1. Tl2YNpSe4 (P2/m): r²SCAN+rVV10 electron effective mass along the b axis 0.26 m_e, effective mass of electrons at an angle of 17° to [10$\bar{1}$] 2.1 m_e, effective mass of electrons at an angle of 11° to [101] 4.3 m_e
2. Al$_3$RhTa$_2$ (No. 194): r²SCAN bare conduction-electron plasma energy E$_p$ 3.31 eV, smallest principal Drude plasma energy ħω_p 2.87 eV, solar absorptance of an opaque sample 44 %, visible transmittance T$_{vis}$ at a film thickness of 10 nm 25 %, average interband ε₂ between 800 and 2500 nm 36
3. Co6OF11 (Amm2): r²SCAN+U ratio of bulk to shear moduli (K/G) 3.46, v$_l$ 5.93 km s⁻¹, speed of sound (transverse waves) 2.71 km s⁻¹, mean sound velocity v$_m$ 3.05 km s⁻¹, Debye temperature T$_D$ 403 K, κ$_L$,min 1.2 W/(m K)
4. ordered Cs$_{0.5}$K$_{0.5}$Li$_2$Sb (No. 25): HSE06 calculated minimum direct band gap 1.33 eV, calculated band-gap energy (incl. SOC) 1.27 eV, calculated smallest direct gap including spin–orbit coupling (SOC) 1.27 eV